DFT results

* ScRhPt2 [P4/mmm], uniaxial strain ε = -1% along [100]: HISS near-Fermi-level density of states (DOS, window half-width ≈ 0.2 eV) 0.528 states/eV per atom, average Fermi velocity 6.183 10⁵ m/s, E_strain 1.035 meV/atom, stress along the uniaxial loading direction (positive for tension) -2.352 GPa
* Ag3AlGa2O6 [C2/m]: DFT (PBEsol) theoretical minimum vertical band gap 0.800 eV